DFT results

pristine (-111) facet of m-HfO2, Cl atom (in Cl3Si; bonded to Si, and to Hf of the surface; Cl-Si 2.15 Å, Cl-surface Hf 2.93 Å) of the adsorbed product of the step SiCl3* → SiCl2* + Cl* (earlier: Si2Cl6 dissociates at its bond to SiCl3; SiCl3 = trichlorosilyl), areal coverage of 0.76 per square nanometer by HSE06 ΔSCF on r2SCAN+rVV10 geometries (remark: not checked against measurements; the product may have lower forms) => chemical shift ΔEb of the chlorine 2p3/2 binding energy relative to chlorine bonded to silicon in Si2Cl6 vapour -2.24 eV